Computed values

Q: What does r²SCAN give for CaPbC$_2$O$_6$ in R-3?
A: The density is 4.524 g/cm³, the mean distance to the nearest neighbour is 1.525 Å, the lattice constant a is 5.164 Å, the lattice constant c is 17.51 Å and the mean distance from the Pb site to its 6 nearest neighbours is 2.585 Å.

Q: What does r²SCAN give for CdCu3S3Se in Pmm2?
A: The density is 5.013 g/cm³, the mean distance to the nearest neighbour is 2.291 Å, the lattice constant a is 3.826 Å, the lattice constant b is 3.844 Å, the lattice constant c is 10.77 Å and the mean distance from the Cu site to its 4 nearest neighbours is 2.291 Å.

Q: What does r²SCAN give for Pb2ZrTiO6 in P4/mmm?
A: The density is 8.067 g/cm³, the mean distance to the nearest neighbour is 2.149 Å, the lattice constant a is 4.072 Å, the lattice constant c is 8.061 Å and the mean distance from the Pb site to its 12 nearest neighbours is 2.871 Å.

Task: estimate the r²SCAN result for CuLi$_8$ in I4/mmm.
Answer: density 1.244 g/cm³

Q: What does r²SCAN give for CaAu$_4$As$_2$ in R-3m?
A: The density is 11.54 g/cm³, the mean distance to the nearest neighbour is 2.698 Å, the lattice constant a is 4.526 Å, the lattice constant c is 23.79 Å and the mean distance from the As site to its 4 nearest neighbours is 2.623 Å.

Task: estimate the r²SCAN result for HfCoSi in R-3m.
Answer: density 9.164 g/cm³, mean distance to the nearest neighbour 2.430 Å, lattice constant a 3.845 Å, lattice constant c 22.54 Å and mean distance from the Hf site to its 10 nearest neighbours 2.850 Å

Task: estimate the r²SCAN result for MoSTe in Imma.
Answer: density 6.840 g/cm³, mean distance to the nearest neighbour 2.514 Å, lattice constant a 5.690 Å, lattice constant b 7.922 Å, lattice constant c 5.506 Å and mean distance from the Mo site to its 2 nearest neighbours 2.371 Å

Task: estimate the r²SCAN result for V$_7$Cu in I4/mmm.
Answer: density 6.661 g/cm³, mean distance to the nearest neighbour 2.536 Å, lattice constant a 4.182 Å, lattice constant c 11.98 Å and mean distance from the Cu site to its 8 nearest neighbours 2.588 Å

Task: estimate the r²SCAN result for Sc$_2$Ir$_2$Al in Immm.
Answer: density 9.412 g/cm³, mean distance to the nearest neighbour 2.609 Å, lattice constant a 4.030 Å, lattice constant b 5.636 Å, lattice constant c 7.788 Å and mean distance from the Ir site to its 10 nearest neighbours 2.768 Å

Task: estimate the r²SCAN result for Zr$_4$HfCrN$_6$ in C2/m.
Answer: density 7.278 g/cm³, mean distance to the nearest neighbour 2.073 Å, lattice constant a 12.42 Å, lattice constant b 3.237 Å, lattice constant c 8.131 Å and β of the conventional cell 108.4 °

Q: What does r²SCAN give for InGa$_6$N$_7$ in R3m?
A: The density is 6.235 g/cm³, the mean distance to the nearest neighbour is 1.955 Å, the lattice constant a is 3.232 Å, the lattice constant c is 55.74 Å and the mean distance from the N site to its 4 nearest neighbours is 1.985 Å.

Q: What does r²SCAN give for TiV$_2$Ge$_2$ in P4/mbm?
A: The density is 6.740 g/cm³, the mean distance to the nearest neighbour is 2.510 Å, the lattice constant a is 6.619 Å, the lattice constant c is 3.318 Å and the mean distance from the V site to its 6 nearest neighbours is 2.567 Å.

Task: estimate the r²SCAN result for AgSe in I4/m.
Answer: density 6.243 g/cm³, mean distance to the nearest neighbour 2.549 Å, lattice constant a 8.719 Å, lattice constant c 5.229 Å and mean distance from the Ag site to its 4 nearest neighbours 2.609 Å

Q: What does rev-vdW-DF2 give for La2SnBr2 in P-3m1?
A: The density is 5.288 g/cm³, the mean distance to the nearest neighbour is 3.122 Å, the lattice constant a is 4.565 Å, the lattice constant c is 9.681 Å and the mean distance from the Sn site to its 6 nearest neighbours is 3.205 Å.

Task: estimate the r²SCAN result for Hg$_2$Mn$_2$SeTe$_3$ in P3m1.
Answer: density 6.228 g/cm³, mean distance to the nearest neighbour 2.727 Å, lattice constant a 4.514 Å, lattice constant c 14.70 Å and mean distance from the Mn site to its 4 nearest neighbours 2.753 Å

Q: What does r2SCAN+rVV10 give for Ge$_3$Sc$_2$Se$_3$Te$_3$ in R3m?
A: The density is 5.317 g/cm³, the mean distance to the nearest neighbour is 2.717 Å, the lattice constant a is 3.953 Å, the lattice constant c is 64.22 Å and the mean distance from the Sc site to its 6 nearest neighbours is 2.860 Å.

Task: estimate the r²SCAN result for Ta$_4$MnRu in Pmmn.
Answer: density 15.20 g/cm³, mean distance to the nearest neighbour 2.688 Å, lattice constant a 3.151 Å, lattice constant b 4.504 Å, lattice constant c 13.54 Å and mean distance from the Ta site to its first shell of neighbours 2.928 Å

Task: estimate the r²SCAN result for Mg$_3$NiAu$_2$ in P4/mmm.
Answer: density 8.987 g/cm³, mean distance to the nearest neighbour 2.734 Å, lattice constant a 3.158 Å, lattice constant c 9.735 Å and mean distance from the Ni site to its 8 nearest neighbours 2.664 Å

Q: What does r²SCAN give for PtMoO$_4$ in Pnc2?
A: The density is 8.378 g/cm³ and the mean distance to the nearest neighbour is 1.896 Å.

Q: What does r2SCAN+rVV10 give for Zr$_2$S$_2$SeTe in Pm?
A: The density is 4.864 g/cm³, the mean distance to the nearest neighbour is 2.612 Å, the lattice constant a is 6.363 Å, the lattice constant b is 3.689 Å, the lattice constant c is 7.025 Å and the β of the conventional cell is 110.2 °.

Task: estimate the r²SCAN result for SnGe12Pb3 in Pm.
Answer: density 6.253 g/cm³, mean distance to the nearest neighbour 2.517 Å, lattice constant a 7.372 Å, lattice constant b 4.207 Å, lattice constant c 14.01 Å and β of the conventional cell 99.89 °

Q: What does r²SCAN give for Pb$_3$MgSe$_4$ in I4/mmm?
A: The density is 7.251 g/cm³, the mean distance to the nearest neighbour is 2.894 Å, the lattice constant a is 6.066 Å, the lattice constant c is 11.97 Å and the mean distance from the Mg site to its 6 nearest neighbours is 2.928 Å.

Task: estimate the PBEsol result for Mn$_3$Ge in Pm-3m (uniaxial strain ε = +3% along [001]).
Answer: density 8.456 g/cm³, mean distance to the nearest neighbour 2.510 Å, shortest distance from Mn to its first shell of neighbours 2.510 Å, longest distance from Mn to its first shell of neighbours 2.564 Å and mean transverse strain -1.215 %

Task: estimate the r²SCAN result for Pb$_2$NiO$_3$F in P4/nmm.
Answer: density 9.224 g/cm³, mean distance to the nearest neighbour 2.113 Å, lattice constant a 3.837 Å and mean distance from the Pb site to its 9 nearest neighbours 2.687 Å

Task: estimate the r²SCAN result for KAlHf$_2$O$_6$ in Amm2.
Answer: density 6.265 g/cm³, mean distance to the nearest neighbour 2.017 Å, lattice constant a 7.916 Å, lattice constant b 5.608 Å, lattice constant c 6.198 Å and mean distance from the Al site to its 5 nearest neighbours 1.934 Å

Task: estimate the r²SCAN result for WAs in Cmcm.
Answer: density 13.55 g/cm³, mean distance to the nearest neighbour 2.574 Å, lattice constant a 3.265 Å, lattice constant b 9.012 Å, lattice constant c 12.94 Å and mean distance from the W site to its first shell of neighbours 2.613 Å

Q: What does PBEsol give for MnAl$_2$Ge in Cmcm (alternating spin-up and spin-down (001) planes)?
A: The density is 5.232 g/cm³ and the mean distance to the nearest neighbour is 2.480 Å.

Task: estimate the PBEsol result for SbIr7 in Fm-3m.
Answer: density 20.77 g/cm³, mean distance to the nearest neighbour 2.747 Å, lattice constant a 7.770 Å and mean distance from the Sb site to its 12 nearest neighbours 2.747 Å

Q: What does r²SCAN give for Sc6ZrTi in Pmm2?
A: The density is 3.590 g/cm³, the mean distance to the nearest neighbour is 3.169 Å, the lattice constant a is 5.171 Å, the lattice constant b is 6.472 Å, the lattice constant c is 5.650 Å and the mean distance from the Ti site to its 12 nearest neighbours is 3.209 Å.

Task: estimate the r²SCAN result for Nb$_6$PdPt in Pm-3.
Answer: density 10.32 g/cm³, mean distance to the nearest neighbour 2.650 Å, lattice constant a 5.171 Å and mean distance from the Nb site to its 14 nearest neighbours 3.005 Å

Task: estimate the r²SCAN result for Cd$_4$HgSTe$_4$ in R3m.
Answer: density 5.963 g/cm³, mean distance to the nearest neighbour 2.749 Å, lattice constant a 4.548 Å, lattice constant c 55.63 Å and mean distance from the Hg site to its 4 nearest neighbours 2.820 Å

Q: What does PBEsol give for MnPd$_2$PtNi$_4$ in P4/mmm?
A: The density is 11.65 g/cm³, the mean distance to the nearest neighbour is 2.577 Å, the lattice constant a is 3.719 Å, the lattice constant c is 7.188 Å and the mean distance from the Pd site to its 12 nearest neighbours is 2.600 Å.